First-principles data

We ran DFT (r2SCAN) on Au<sub>2</sub>Al<sub>2</sub>Bi [No. 139] and found that its ω<sub>p</sub> is 6.87 eV, its √⟨v_F²⟩ is 10.7 ×10⁵ m/s, its product of electrical resistivity ρ and carrier mean free path λ is 11.7 ×10⁻¹⁶ Ω m², its lowest Drude plasma frequency is 5.63 eV, its max. plasma freq. is 7.41 eV and its electrical resistivity times electron mean free path (ρ·λ) for transport along the best axis is 10.2 ×10⁻¹⁶ Ω m².
We ran DFT (r2SCAN) on Y2CuAl3 [P63/mmc] and found that its ω<sub>p</sub> is 3.79 eV, its √⟨v_F²⟩ is 4.62 ×10⁵ m/s, its product of electrical resistivity ρ and carrier mean free path λ is 16.9 ×10⁻¹⁶ Ω m², its lowest Drude plasma frequency is 3.77 eV, its max. plasma freq. is 3.83 eV and its electrical resistivity times electron mean free path (ρ·λ) for transport along the best axis is 15.4 ×10⁻¹⁶ Ω m².
We ran DFT (r2SCAN) on Sc<sub>6</sub>Ge<sub>2</sub>Te<sub>3</sub>Se [No. 12] and found that its ω<sub>p</sub> is 3.23 eV, its √⟨v_F²⟩ is 4.84 ×10⁵ m/s, its product of electrical resistivity ρ and carrier mean free path λ is 23.8 ×10⁻¹⁶ Ω m², its lowest Drude plasma frequency is 2.57 eV, its max. plasma freq. is 3.61 eV and its electrical resistivity times electron mean free path (ρ·λ) for transport along the best axis is 19.2 ×10⁻¹⁶ Ω m².
We ran r2SCAN+rVV10 on Bi<sub>7</sub>Sb [No. 8] and found that its ω<sub>p</sub> is 1.76 eV, its √⟨v_F²⟩ is 7.30 ×10⁵ m/s, its product of electrical resistivity ρ and carrier mean free path λ is 121 ×10⁻¹⁶ Ω m², its lowest Drude plasma frequency is 1.71 eV, its max. plasma freq. is 1.81 eV and its electrical resistivity times electron mean free path (ρ·λ) for transport along the best axis is 118 ×10⁻¹⁶ Ω m².